Simulation summary

r2SCAN run on amorphous Al2O3 with one added Ga atom, in the +1 charge state, mean over the most stable site of each cell (remark: this method missed its lab check; a learned potential made the glass) finished: distance from Ga to its nearest neighbor = 1.97 Å
r2SCAN run on an extra Ga atom in amorphous silicon oxycarbide with 9% C and no H, charge 0, mean over cells' lowest sites (remark: this method missed its lab check; the glass is a bond-switching model) finished: distance from Ga to its nearest neighbor = 1.81 Å
r2SCAN run on an extra Ga atom in amorphous SiO2, charge +3, mean over cells' lowest sites (remark: this method missed its lab check; a learned potential made the glass) finished: distance from Ga to its nearest neighbor = 1.77 Å
r2SCAN run on an extra Ga atom in amorphous SiOₓ with x = 1.5, charge 0, mean over cells' lowest sites (remark: this method missed its lab check; the glass is a bond-switching model) finished: distance from Ga to its nearest neighbor = 2.70 Å